Simulation summary

Formula, Case, Theory, Remark, Decadic logarithm of the prefactor k0 (in s⁻¹) for the forward step at 250 °C, log10 of the forward rate constant in s⁻¹ at 250 °C
W(110) (clean surface), "reaction C2H5O* → C2H4 + OH* at a full inhibitor layer of ethanol (bound by EtOH → C2H5O* + ½ H2; 6.7 per nm²), surface cell area 1.48 nm²", transition-state theory on r²SCAN+rVV10, this method missed its lab check on layers' densities and losses; with estimated vibrations, 13.6, 3.9
a-TiO₂ slab with 4.1 surface OH per nm², "reaction C4H9S* → C4H8 + S* + H* at a full inhibitor layer of butanethiol (bound by BuSH + OH* → C4H9S* + H2O; 2.7 per nm²), surface cell area 1.46 nm²", transition-state theory on r²SCAN+rVV10, this method missed its lab check on layers' densities and losses; one patch of a glass that a learned potential made; with estimated vibrations, 12.7, -6.8
a-HfO₂ slab with 6.7 surface OH per nm², "reaction C6H13S* → C6H12 + S* + H* at a full inhibitor layer of hexanethiol (bound by HexSH + OH* → C6H13S* + H2O; 4.2 per nm²), surface cell area 1.19 nm²", transition-state theory on r²SCAN+rVV10, this method missed its lab check on layers' densities and losses; one patch of a glass that a learned potential made; with estimated vibrations, 12.9, -6.6
bare Cu(111), "reaction C4H10N* → C4H9* + HN* at a full inhibitor layer of butylamine (bound by BuNH2 → C4H10N* + ½ H2; 6.1 per nm²), 1.48 nm² cell", transition-state theory on r²SCAN+rVV10, this method missed its lab check on layers' densities and losses; with estimated vibrations, 13.4, -6.3